Relaxed structures from a DFT study of the reaction CO2* → CO* + O* on Ir(211) precovered with 7.3 CO per nm²

They can include metastable forms and reference structures, such as a clean host or a free molecule. Learned potentials proposed many of the starting structures, and made any amorphous part.

A slab (C8Ir72O8), relaxed in rev-vdW-DF2 with the first 36 atoms held:
88
Lattice="10.5678 0 0 -2.1136 10.3543 0 0 0 25" pbc="T T F"
Ir 9.511 0.863 6
Ir 7.397 2.589 6
Ir 5.284 4.314 6
Ir 3.17 6.04 6
Ir 1.057 7.766 6
Ir -1.057 9.492 6
Ir 3.523 0 6.788
Ir 1.409 1.726 6.788
Ir -0.705 3.451 6.788
Ir 7.75 5.177 6.788
Ir 5.636 6.903 6.788
Ir 3.523 8.629 6.788
Ir 5.988 0.863 7.575
Ir 3.875 2.589 7.575
Ir 1.761 4.314 7.575
Ir -0.352 6.04 7.575
Ir 8.102 7.766 7.575
Ir 5.988 9.492 7.575
Ir 0 0 8.363
Ir 8.454 1.726 8.363
Ir 6.341 3.451 8.363
Ir 4.227 5.177 8.363
Ir 2.114 6.903 8.363
Ir 0 8.629 8.363
Ir 2.466 0.863 9.151
Ir 0.352 2.589 9.151
Ir 8.806 4.314 9.151
Ir 6.693 6.04 9.151
Ir 4.579 7.766 9.151
Ir 2.466 9.492 9.151
Ir 7.045 0 9.938
Ir 4.932 1.726 9.938
Ir 2.818 3.451 9.938
Ir 0.705 5.177 9.938
Ir -1.409 6.903 9.938
Ir 7.045 8.629 9.938
Ir 9.501 0.842 10.717
Ir 7.38 2.568 10.714
Ir 5.276 4.303 10.717
Ir 3.168 6.03 10.7
Ir 1.044 7.754 10.701
Ir -1.065 9.488 10.716
Ir 1.395 1.712 11.522
Ir 9.854 3.434 11.471
Ir 7.731 5.171 11.483
Ir 5.637 6.883 11.486
Ir 3.516 8.621 11.467
Ir 1.394 10.349 11.482
Ir 5.987 0.879 12.306
Ir 3.854 2.585 12.305
Ir 1.763 4.311 12.26
Ir -0.346 6.047 12.256
Ir 8.101 7.756 12.305
Ir 6 9.486 12.306
Ir 8.444 1.739 13.076
Ir 6.353 3.444 13.085
Ir 4.21 5.182 13.08
Ir 2.126 6.91 13.123
Ir 0.017 8.613 13.076
Ir 8.443 10.342 13.06
Ir 8.808 4.306 13.762
Ir 4.546 7.749 13.771
Ir 2.465 9.456 13.767
Ir 2.442 0.791 13.982
Ir 0.289 2.556 13.995
Ir 6.649 5.984 13.981
Ir 0.667 5.156 14.493
Ir 4.944 1.736 14.594
Ir 2.816 3.5 14.597
Ir -1.375 6.883 14.59
Ir 7.048 8.636 14.598
Ir 4.885 10.29 14.602
C 2.225 0.24 15.738
C -0.228 2.185 15.733
C 6.291 5.562 15.749
C 5.002 2.096 16.424
C 2.704 4.123 16.35
C -0.757 6.837 16.352
C 7.435 8.777 16.417
C 4.817 10.191 16.464
O 10.017 1.948 16.816
O -0.011 10.261 16.836
O 6.08 5.316 16.856
O 2.691 4.521 17.438
O -0.381 6.867 17.447
O 7.672 8.91 17.541
O 5.074 2.321 17.555
O 4.763 10.112 17.614
